Co4PtNiAl2 in C2/m was studied in DFT-LDA, where its density of states within about 0.4 eV of the Fermi level equals 1.233 states/eV per atom, its spin polarisation near the Fermi level equals -41.04 % and its largest spin moment on one atom equals 1.192 μB.